Calculated properties

Q: What does DFT-PBEsol give for NiTiSrAs2 (space group I-4m2, No. 119) (remark: without LO-TO splitting)?
A: The highest optical phonon frequency at Γ is 321 cm⁻¹.

Q: What does DFT-PBEsol give for PdBaGe (space group P213, No. 198) (remark: without LO-TO splitting)?
A: The highest optical phonon frequency at Γ is 239 cm⁻¹.

Task: estimate the PET-MAD-S 1.6 (machine-learned potential) result for zinc-blende BePo (space group F-43m) (remark: without LO-TO splitting).
Answer: highest optical phonon frequency at Γ 416 cm⁻¹

Q: What does DFT-PBEsol give for Sn4AuPt (space group P4/mmm, No. 123) (remark: without LO-TO splitting)?
A: The highest optical phonon frequency at Γ is 159 cm⁻¹.

Q: What does PET-MAD-S 1.6 (machine-learned potential) give for Pd6LaTe2 (space group I4mm, No. 107) (remark: without LO-TO splitting)?
A: The highest optical phonon frequency at Γ is 194 cm⁻¹.

Q: What does PET-MAD-S 1.6 (machine-learned potential) give for Sn5In4 (space group C2/m, No. 12) (remark: doubtful: it relaxed to a cell whose proportions differ from the given one's by over 8%; without LO-TO splitting)?
A: The highest optical phonon frequency at Γ is 112 cm⁻¹.

Q: What does PET-OMat-S (machine-learned potential) give for CuAg4Mg5 (space group P4/mmm, No. 123) (remark: without LO-TO splitting)?
A: The highest optical phonon frequency at Γ is 257 cm⁻¹.

Q: What does PET-OMAD-S (machine-learned potential) give for Mg2Cd3STe4 (space group Cm) (remark: without LO-TO splitting)?
A: The highest optical phonon frequency at Γ is 297 cm⁻¹.